We ran DFT-r2SCAN on rhombohedral CaMg2Au4Al intermetallic (R-3m, No. 166) and found that its imaginary part of the interband dielectric function at 3 eV is 7.8 and its imaginary part of the interband dielectric function at 5 eV is 3.4.
We ran DFT-r2SCAN on Nb4InAlC2 (P-6m2) and found that its imaginary part of the interband dielectric function at 0.5 eV is 26, its imaginary part of the interband dielectric function at 0.75 eV is 29, its imaginary part of the interband dielectric function at 1 eV is 25, its imaginary part of the interband dielectric function at 1.25 eV is 22, its imaginary part of the interband dielectric function at 1.5 eV is 23 and its imaginary part of the interband dielectric function at 2 eV is 14.
We ran DFT-r2SCAN on L10 platinum manganese and found that its imaginary part of the interband dielectric function at 0.5 eV is 2.2, its imaginary part of the interband dielectric function at 0.75 eV is 5.7, its imaginary part of the interband dielectric function at 1 eV is 15, its imaginary part of the interband dielectric function at 1.25 eV is 22, its imaginary part of the interband dielectric function at 1.5 eV is 33 and its imaginary part of the interband dielectric function at 2 eV is 55.
We ran DFT-r2SCAN on orthorhombic CaIrGa3Al intermetallic (Pmma, No. 51) and found that its imaginary part of the interband dielectric function at 0.5 eV is 31, its imaginary part of the interband dielectric function at 0.75 eV is 18, its imaginary part of the interband dielectric function at 1 eV is 17, its imaginary part of the interband dielectric function at 1.25 eV is 13, its imaginary part of the interband dielectric function at 1.5 eV is 17 and its imaginary part of the interband dielectric function at 2 eV is 29.
When TiCoPdZn (P4mm) is calculated with DFT-r2SCAN, the imaginary part of the interband dielectric function at 3 eV is 19 and the imaginary part of the interband dielectric function at 5 eV is 11.
We ran DFT-r2SCAN on monoclinic Ca2Ru2B2C (C2/m, No. 12) and found that its imaginary part of the interband dielectric function at 3 eV is 10 and its imaginary part of the interband dielectric function at 5 eV is 6.7.
We ran DFT-r2SCAN on hexagonal Hf3Mn2In3 intermetallic (P-62m, No. 189) and found that its imaginary part of the interband dielectric function at 3 eV is 14 and its imaginary part of the interband dielectric function at 5 eV is 9.0.
We ran DFT-r2SCAN on HfZrZn2 (P4/mmm) and found that its imaginary part of the interband dielectric function at 3 eV is 14 and its imaginary part of the interband dielectric function at 5 eV is 7.1.
When hexagonal HfAg2Zn3 intermetallic (P6/mmm, No. 191) is calculated with DFT-r2SCAN, the imaginary part of the interband dielectric function at 3 eV is 9.6 and the imaginary part of the interband dielectric function at 5 eV is 7.7.
When cubic NbMnFeSn intermetallic (F-43m, No. 216) is calculated with DFT-r2SCAN, the imaginary part of the interband dielectric function at 3 eV is 21 and the imaginary part of the interband dielectric function at 5 eV is 11.
We ran DFT-r2SCAN on cubic dinickel phosphide (Fm-3m, No. 225) and found that its imaginary part of the interband dielectric function at 0.5 eV is 37, its imaginary part of the interband dielectric function at 0.75 eV is 14, its imaginary part of the interband dielectric function at 1 eV is 8.7, its imaginary part of the interband dielectric function at 1.25 eV is 8.9, its imaginary part of the interband dielectric function at 1.5 eV is 9.1 and its imaginary part of the interband dielectric function at 2 eV is 7.6.
When V13Mo3 (Amm2) is calculated with DFT-r2SCAN, the imaginary part of the interband dielectric function at 0.5 eV is 71, the imaginary part of the interband dielectric function at 0.75 eV is 30, the imaginary part of the interband dielectric function at 1 eV is 23, the imaginary part of the interband dielectric function at 1.25 eV is 23, the imaginary part of the interband dielectric function at 1.5 eV is 24 and the imaginary part of the interband dielectric function at 2 eV is 25.
We ran DFT-r2SCAN on Ca3Pd4Al2 (C2/m) and found that its imaginary part of the interband dielectric function at 0.5 eV is 78, its imaginary part of the interband dielectric function at 0.75 eV is 52, its imaginary part of the interband dielectric function at 1 eV is 24, its imaginary part of the interband dielectric function at 1.25 eV is 13, its imaginary part of the interband dielectric function at 1.5 eV is 9.0 and its imaginary part of the interband dielectric function at 2 eV is 6.1.
When rhombohedral Ca3Pd7Al2 intermetallic (R-3m, No. 166) is calculated with DFT-r2SCAN, the imaginary part of the interband dielectric function at 3 eV is 8.4 and the imaginary part of the interband dielectric function at 5 eV is 4.8.
We ran DFT-r2SCAN on trigonal ScCu8Ga3 intermetallic (P3m1, No. 156) and found that its imaginary part of the interband dielectric function at 0.5 eV is 118, its imaginary part of the interband dielectric function at 0.75 eV is 97, its imaginary part of the interband dielectric function at 1 eV is 83, its imaginary part of the interband dielectric function at 1.25 eV is 62, its imaginary part of the interband dielectric function at 1.5 eV is 43 and its imaginary part of the interband dielectric function at 2 eV is 23.
We ran r²SCAN+U+rVV10 on rhombohedral NiTeF2 (R-3m, No. 166) and found that its imaginary part of the interband dielectric function at 0.5 eV is 0.00, its imaginary part of the interband dielectric function at 0.75 eV is 0.00, its imaginary part of the interband dielectric function at 1 eV is 0.00, its imaginary part of the interband dielectric function at 1.25 eV is 0.00, its imaginary part of the interband dielectric function at 1.5 eV is 0.02 and its imaginary part of the interband dielectric function at 2 eV is 0.20.
We ran DFT-r2SCAN on VRu2Ir (P1) and found that its imaginary part of the interband dielectric function at 3 eV is 34 and its imaginary part of the interband dielectric function at 5 eV is 9.9.
We ran DFT-r2SCAN on hexagonal Mg5Pd intermetallic (P-62m, No. 189) and found that its imaginary part of the interband dielectric function at 0.5 eV is 81, its imaginary part of the interband dielectric function at 0.75 eV is 28, its imaginary part of the interband dielectric function at 1 eV is 14, its imaginary part of the interband dielectric function at 1.25 eV is 14, its imaginary part of the interband dielectric function at 1.5 eV is 26 and its imaginary part of the interband dielectric function at 2 eV is 23.
We ran DFT-r2SCAN on La2Ni4Cu5 (Fmmm) and found that its imaginary part of the interband dielectric function at 0.5 eV is 89, its imaginary part of the interband dielectric function at 0.75 eV is 56, its imaginary part of the interband dielectric function at 1 eV is 43, its imaginary part of the interband dielectric function at 1.25 eV is 37, its imaginary part of the interband dielectric function at 1.5 eV is 26 and its imaginary part of the interband dielectric function at 2 eV is 17.
When tetragonal Mg6PdSn intermetallic (P4/mmm, No. 123) is calculated with DFT-r2SCAN, the imaginary part of the interband dielectric function at 0.5 eV is 119, the imaginary part of the interband dielectric function at 0.75 eV is 52, the imaginary part of the interband dielectric function at 1 eV is 42, the imaginary part of the interband dielectric function at 1.25 eV is 28, the imaginary part of the interband dielectric function at 1.5 eV is 31 and the imaginary part of the interband dielectric function at 2 eV is 20.
We ran DFT-r2SCAN on CaMg2Pt (Cmcm) and found that its imaginary part of the interband dielectric function at 3 eV is 5.7 and its imaginary part of the interband dielectric function at 5 eV is 3.0.
When tetragonal Li4MgCd3 intermetallic (P-4m2, No. 115) is calculated with DFT-r2SCAN, the imaginary part of the interband dielectric function at 3 eV is 16 and the imaginary part of the interband dielectric function at 5 eV is 2.0.
We ran DFT-r2SCAN on rhombohedral Ca2YZn9 intermetallic (R-3m, No. 166) and found that its imaginary part of the interband dielectric function at 3 eV is 10 and its imaginary part of the interband dielectric function at 5 eV is 6.7.
We ran DFT-r2SCAN on monoclinic tungsten copper phosphide W2CuP3 (C2/m, No. 12) and found that its imaginary part of the interband dielectric function at 0.5 eV is 58, its imaginary part of the interband dielectric function at 0.75 eV is 47, its imaginary part of the interband dielectric function at 1 eV is 37, its imaginary part of the interband dielectric function at 1.25 eV is 32, its imaginary part of the interband dielectric function at 1.5 eV is 25 and its imaginary part of the interband dielectric function at 2 eV is 18.
When La2Ni3CuSb4 (P-4m2) is calculated with DFT-r2SCAN, the imaginary part of the interband dielectric function at 0.5 eV is 68, the imaginary part of the interband dielectric function at 0.75 eV is 44, the imaginary part of the interband dielectric function at 1 eV is 22, the imaginary part of the interband dielectric function at 1.25 eV is 16, the imaginary part of the interband dielectric function at 1.5 eV is 18 and the imaginary part of the interband dielectric function at 2 eV is 18.
We ran DFT-r2SCAN on orthorhombic Fe2Co3Zn intermetallic (Cmmm, No. 65) and found that its imaginary part of the interband dielectric function at 0.5 eV is 27, its imaginary part of the interband dielectric function at 0.75 eV is 23, its imaginary part of the interband dielectric function at 1 eV is 15, its imaginary part of the interband dielectric function at 1.25 eV is 22, its imaginary part of the interband dielectric function at 1.5 eV is 26 and its imaginary part of the interband dielectric function at 2 eV is 21.
We ran DFT-r2SCAN on SrIrSi3 (I4mm) and found that its imaginary part of the interband dielectric function at 0.5 eV is 58, its imaginary part of the interband dielectric function at 0.75 eV is 52, its imaginary part of the interband dielectric function at 1 eV is 33, its imaginary part of the interband dielectric function at 1.25 eV is 39, its imaginary part of the interband dielectric function at 1.5 eV is 35 and its imaginary part of the interband dielectric function at 2 eV is 15.
We ran DFT-r2SCAN on cubic MoZn7 intermetallic (Fm-3m, No. 225) and found that its imaginary part of the interband dielectric function at 0.5 eV is 67, its imaginary part of the interband dielectric function at 0.75 eV is 53, its imaginary part of the interband dielectric function at 1 eV is 30, its imaginary part of the interband dielectric function at 1.25 eV is 20, its imaginary part of the interband dielectric function at 1.5 eV is 17 and its imaginary part of the interband dielectric function at 2 eV is 16.
When VMo2Ir3 (Pmmm) is calculated with DFT-r2SCAN, the imaginary part of the interband dielectric function at 3 eV is 29 and the imaginary part of the interband dielectric function at 5 eV is 12.
When orthorhombic BaGeSi (Pmmm, No. 47) is calculated with DFT-r2SCAN, the imaginary part of the interband dielectric function at 3 eV is 14 and the imaginary part of the interband dielectric function at 5 eV is 8.5.
When cubic ScHfRuIr intermetallic (F-43m, No. 216) is calculated with DFT-r2SCAN, the imaginary part of the interband dielectric function at 3 eV is 11 and the imaginary part of the interband dielectric function at 5 eV is 16.
We ran DFT-r2SCAN on tetragonal Hf4RhZn intermetallic (P4/mmm, No. 123) and found that its imaginary part of the interband dielectric function at 3 eV is 17 and its imaginary part of the interband dielectric function at 5 eV is 9.2.